borosilicate glass (BSG) with 4 B atoms per 15 Si atoms (Si30B8O72 cell), reaction B-O + H2 → B-H + H-O of one molecule with one B-O bond, product structure for a typical bond of length 1.36 Å, where the B under attack has 3 O neighbors and the departing O has 1 B and 1 Si, at 149° to the bond; r2SCAN+rVV10 (remark: the glass is a bond-switching model); r(B_attacked–O_leaving): 2.28 Å; d(B–H) between the attacked atom and the attacking atom from the molecule: 1.20 Å; H···H distance (attacking atom of the molecule to transferred atom): 2.66 Å; distance between the leaving O and the transferred H: 0.97 Å